{"compound": "CaTaO3", "space_group": "Pm-3m", "method": "r²SCAN", "E_form [eV/atom]": -3.03}
{"compound": "Zr3Hf2O10", "space_group": "R-3m, No. 166", "system": "ε_biax = +2% in the (0001) plane", "method": "PBEsol", "εzz (z normal to the (0001) plane) [%]": -2.324}